First-principles data

At the PET-MAD-S 1.6 (machine-learned potential) level, YSc5Rh3Pd3 (Imm2) shows a transverse acoustic velocity v_T in polycrystalline form of 2.315 km s⁻¹ and a Debye temperature Θ_D from the average sound velocity of 296.8 K.

According to r2SCAN, a neutral Cu-on-Zn antisite (Cu_{Zn}) (4-fold site) in Ca2Cu4Zn3Al (P-4m2, No. 115) (calculated in a cell of 30 atoms) has a mean outward displacement of first-shell atoms from the defect site of -0.003 angstrom and a largest displacement magnitude among host-lattice atoms of 0.102 angstrom.

According to PET-OMAD-S (machine-learned potential), a neutral Ru-on-Ti antisite (Ru_{Ti}) (next to 4 Mo and 4 Ru) in Ti4MoRu3 (P4/mmm, No. 123) (relative to the pure elements, supercell of 32 atoms) has a ΔE_f of 0.9 eV.

According to HSE06, a (100) slab of CuAl2-type FeGe2 (thickness t = 11.6 Å) (remark: doubtful: it includes the strain energy of another functional's geometry) has a surface energy per unit area of 1.4 J/m².

At the r2SCAN level, TiAlN (I-4m2, No. 119) (remark: doubtful: the average over energy may be far from the value at the Fermi level itself, and can even change the other way) shows an electronic DOS in a window of about ±0.4 eV centered on the Fermi energy of 0.540 states/eV per atom.

According to r2SCAN, Sb substituting for Sn in a sheet of InSnTe (1 in 8) has a substitutional energy of 0.5 eV.

According to r2SCAN, a (101) slab of Sc2HfRu3 (P4/mmm, No. 123) (thickness t = 9.1 Å) has an electronic DOS in a window of about ±0.2 eV centered on the Fermi energy of 0.735 states/eV per atom.

At the HSE06 level, V substituting for Hf in NaBiHf2O6 (C2/m) (1 in 6) shows a substitutional energy of 1.8 eV.

According to HSE06, Ti6Cu4In5Pb (Amm2, No. 38) has an atomic volume of 17 Å^3/atom.

At the r2SCAN level, Hf5ZrO2 (C2, No. 5) shows an E_f of -1.5 eV/atom.

At the r2SCAN+rVV10 level, a (110) slab of K2NiF6 (Fm-3m, No. 225) (thickness t = 5.7 Å) shows a surface energy per unit area of 0.3 J/m².

At the LDA level, Ga4Al3As7 (P1, No. 1) shows a theoretical largest E_g near the Fermi energy of 0.959 eV and a theoretical HOMO-LUMO energy gap ΔE_HL of 0.959 eV.

At the DSH level, Cs2LiYI6 (Fm-3m) shows a theoretical largest E_g near the Fermi energy of 5.278 eV and a theoretical HOMO-LUMO energy gap ΔE_HL of 5.278 eV.

According to MGGAC, Ge replacing Tl (Ge_{Tl}) in TlGaF6 (R-3, No. 148) (1 in every 4 substituted) (remark: doubtful) has a total spin magnetic moment of the cell of 0.386 μB and a maximum site-projected spin moment of 0.069 μB.

At the PET-OMat-S (machine-learned potential) level, a (11-20) slab of CdInSbSe (R3m, No. 160) (thickness t = 11.2 Å) shows a surface energy per unit area of 0.3 J/m².

According to rVV10, a neutral missing Pt atom (v_{Pt}) (site 1 of 3) in Mg4YPt5 (P4/mmm, No. 123) (relative to the pure elements, supercell of 40 atoms) (remark: doubtful: it includes the strain energy of another functional's geometry) has a ΔE_f of 1.9 eV.

At the HSE12 level, a (100) surface slab of SrMnSi (≈10-Å-thick layer with the outermost Sr substituted by Ca, indices in the ordered crystal's lattice basis) shows an electronic DOS in a window of about ±0.2 eV centered on the Fermi energy of 0.260 states/eV per atom, an electron spin polarization in an energy window around E_F of 22.42 % and a maximum site-projected spin moment of 3.738 μB.

According to HSE12s, a (100) slab of MgSnFeF6 (C2, No. 5) (thickness t = 7.9 Å) has a theoretical band-gap energy of 4.4 eV.

According to BEEF-vdW, Fe6SiGe2 (P-62m) has a magnetic moment per atom of 1.3 μB per atom.

According to optB88-vdW, Sn replacing In (Sn_{In}) in Ti2InN MAX phase (1 in every 8 substituted) has an electronic DOS in a window of about ±0.4 eV centered on the Fermi energy of 0.555 states/eV per atom.

At the MACE-MPA-0 (machine-learned potential) level, Ta5Ru6Pt (Immm) shows a bulk modulus of 271 GPa.

At the MS2 level, Be4FeSi (F-43m, No. 216) (remark: doubtful: it includes the strain energy of another functional's geometry) shows an E_f of -0.1 eV/atom.

At the r2SCAN level, the (110) surface of CV2 (Pbcn) (3.5 Å film) shows an electronic DOS in a window of about ±0.2 eV centered on the Fermi energy of 0.732 states/eV per atom.

At the vdW-DF level, CrSCl (Pmmn, No. 59) shows a maximum site-projected spin moment of 3.098 μB.

At the PBEsol level, a neutral Sc vacancy (site 2 of 2) in Sc4GeC2Bi (P-6m2) (32-atom cell) shows an electronic DOS in a window of about ±0.4 eV centered on the Fermi energy of 0.352 states/eV per atom.

According to PBEsol, CaLaZnIn (F-43m, No. 216) has a single-crystal elastic constant C44 of 37.03 GPa, a Hill-averaged Poisson ratio of 0.254, a polycrystalline longitudinal sound velocity of 3.882 km s⁻¹, a transverse acoustic velocity v_T in polycrystalline form of 2.229 km s⁻¹ and a Debye temperature Θ_D from the average sound velocity of 246.3 K.

According to PBEsol, a neutral K vacancy (6-fold site) in K2AsHF6 (P1) (30-atom cell) has a total spin magnetic moment of the cell of 1 μB and a maximum site-projected spin moment of 0.208 μB.

According to HSE06, Cu replacing Au (Cu_{Au}) (5-fold site) in Sr2Au3Sn4Ge (C222, No. 21) (1 in every 9 substituted) has an electronic DOS in a window of about ±0.4 eV centered on the Fermi energy of 0.298 states/eV per atom.

According to PBEsol+DMFT, Pd replacing Ti (Pd_{Ti}) in rhombohedral BaTiO3 (1 in every 9 substituted) has a largest paramagnetic-state d-shell local moment at long times of 0.041 μB and a max. instantaneous d moment of 1.111 μB.

According to PBEsol, Ni replacing Cu (Ni_{Cu}) in Ta4CuGa (I422, No. 97) (1 in every 4 substituted) has an electronic DOS in a window of about ±0.4 eV centered on the Fermi energy of 0.746 states/eV per atom.

At the PBEsol level, Fr2ScAgCl6 (Fm-3m, No. 225) shows an E_f of -1.8 eV/atom.

At the r2SCAN level, Pd2Au4In3 (C2/c, No. 15) shows an E_f of -0.3 eV/atom.